Calculated properties

formula & space group & theory & result \\
\hline
monoclinic Br6 Pb1 Zn2 & C2/c & r2SCAN+rVV10 & normalized first moment of the occupied Br 4p projected density of states about the VBM -1.79 eV \\
hexagonal Au1 C3 Hf4 & P6$_3$/mmc & r2SCAN & bulk modulus K 194 GPa \\
MnNi2CuN & P4/mmm & r2SCAN & average imaginary part of the interband relative permittivity (800–2500 nm) 28 \\
Ta3Rh7 & C2/m & r2SCAN & Ta 5d orbital occupancy per atom 3.7; centre of gravity of the occupied Ta 5d states with respect to the Fermi energy -3.33 eV; Rh 4d orbital occupancy per atom 8.2; centre of gravity of the occupied Rh 4d states with respect to the Fermi energy -3.10 eV \\
rhombohedral C$_8$H$_2$Ni$_2$O$_6$ & R$\bar{3}$ & HSE06 & calculated energy band gap 2.9 eV \\
trigonal Mn2 O8 Zn1 & P$\bar{3}$ & r2SCAN+rVV10 & average volume per atom 13 A^3/atom \\
tetragonal Ca1 Cu1 Ga2 Zn1 & I$\bar{4}$m2 & r2SCAN & Cu 3d orbital occupancy per atom 9.7; centre of gravity of the occupied Cu 3d states with respect to the Fermi energy -3.14 eV; Zn 3d orbital occupancy per atom 9.9; centre of gravity of the occupied Zn 3d states with respect to the Fermi energy -7.54 eV; Ga 4s orbital occupancy per atom 1.4; centre of gravity of the occupied Ga 4s states with respect to the Fermi energy -6.53 eV \\
triclinic C$_{13}$H$_{11}$ClF$_3$NO$_2$ & P$\bar{1}$ & r2SCAN + SOC & magnitude of the valence-band spin splitting 0.00 meV; k-linear spin-splitting coefficient of the valence band 0.00 eV Å; conduction-electron spin splitting 0.00 meV; conduction-band spin-splitting coefficient α 0.00 eV Å \\
monoclinic As1 Fr2 Na1 O4 & P2$_1$/m & r2SCAN & V$_{zz}$(Na) 0.51 ×10²¹ V/m²; (V$_{xx}$ − V$_{yy}$)/V$_{zz}$ at the Na site 0.39; magnitude of the Na quadrupole coupling constant 1.28 MHz; highest Na NQR frequency 0.658 MHz; V$_{zz}$(As) -1.34 ×10²¹ V/m²; (V$_{xx}$ − V$_{yy}$)/V$_{zz}$ at the As site 0.22 \\
YIn2Sn2 & Cmcm & r2SCAN & mean net atomic charge of Y from Bader analysis 1.53 e; mean net atomic charge of In from Bader analysis -0.07 e; mean net atomic charge of Sn from Bader analysis -0.69 e \\
La6PtP2S3 & C2/m & r2SCAN+rVV10 & formation energy per atom -2.0 eV/atom \\
orthorhombic Ga1 Pt1 Tm1 & Pnma & r2SCAN & density of states at the Fermi level 0.45 per eV per atom \\